Simulation summary

C20H26N4O6S2 (P-1, triclinic) was studied in r2SCAN+rVV10 shifted to the HSE06 gap, where its refractive index n (λ → ∞) equals 1.83, its electronic contribution to the dielectric constant equals 3.36, its real refractive index (589 nm) equals 1.96, its birefringence Δn at long wavelengths equals 0.554, its birefringence Δn at 589 nm equals 0.796 and its direct absorption onset at α = 1 μm⁻¹ equals 3.02 eV.